DFT results

crystal  space group  case  functional  remark  result
AlB3N4  Imm2  at 1 GPa  GFN1-xTB (tight binding)  doubtful: it relaxed to a cell whose proportions differ from the given one's by over 8%  volume 11 Å³/atom
B₄Fe₇Ni  Cmm2  -  DFT (PBEsol)  -  volume 9 Å³/atom
ordered In₀.₅Al₀.₅Sb₀.₂₅P₀.₂₅As₀.₅  P1  -  DFT (PBE)  doubtful: the gap is so narrow that the bands may be crossed or inverted  computed band gap 0.1 eV
BCIn  P6̄m2  -  r2SCAN meta-GGA  -  volume 12 Å³/atom
CoGeNiSi  Pmn2₁  -  SevenNet-0 (machine-learned potential)  without LO-TO splitting  top optical phonon 358 cm-1
Mg2TiGeO6  R3  -  DFT (PBE)  doubtful: it includes the strain energy of another functional's geometry  energy of formation -2.5 eV/atom
ordered W₀.₅Mo₀.₅S₂  Pm  under biaxial strain of -0.5% in the (001) plane  PET-OMAD-S+D3(BJ) (machine-learned potential)  -  energy relative to the unstrained cell 0.802 meV/atom; mean in-plane stress, positive in tension -1.595 GPa
half-Heusler PtSbY  -  -  r2SCAN+SOC  without LO-TO splitting  top optical phonon 185 cm-1